When holmium thallium antimonide (Ho5Tl2Sb2) [Cmce, no. 64] (wavelength: 633, thickness: 10) is calculated with PBEsol, the CIELAB a* − b* is 0.0.

When the (121) surface plane of LuAP (LuAlO3) [Pnma, no. 62] is calculated with r2SCAN, the ionization energy is 6.6 eV.